First-principles data

Cu3La2 (Cmce, no. 64) | r2SCAN | width of the hyperbolic frequency range: 0.00 eV | mean imaginary dielectric constant ε₂ due to interband transitions at wavelengths of 800 to 2500 nm: 52
FeNi4Rh (P6/mmm, no. 191) | r2SCAN | width of the hyperbolic frequency range: 0.00 eV | mean imaginary dielectric constant ε₂ due to interband transitions at wavelengths of 800 to 2500 nm: 54